DFT results

Formula; Case; Method; Result
encounter complex for gas-phase conversion of WH3(O)Cl and BH3 into WH4(O) and BH2Cl by ligand exchange; 2S+1 = 1; ωB97X-V; "scissile W–Cl bond distance 2.32 Å; Mayer bond order (MBO) of the W–Cl bond cleaved during the reaction 1.05; scissile B–H bond distance 1.26 Å; Mayer bond order (MBO) of the B–H bond cleaved during the reaction 0.72; tungsten–hydrogen distance for the bond that the reaction forms 2.08 Å; Mayer bond order for the tungsten–hydrogen bond established in the course of the reaction 0.22"
product complex (PC) for the ligand exchange WH3(O)Cl(g) + AlH3(g) → WH4(O)(g) + AlH2Cl(g); 2S+1 = 1; ωB97X-D3(BJ); "scissile W–Cl bond distance 4.07 Å; Mayer bond order (MBO) of the W–Cl bond cleaved during the reaction 0.00; scissile Al–H bond distance 4.21 Å; Mayer bond order (MBO) of the Al–H bond cleaved during the reaction 0.00; tungsten–hydrogen distance for the bond that the reaction forms 1.70 Å; Mayer bond order for the tungsten–hydrogen bond established in the course of the reaction 0.91"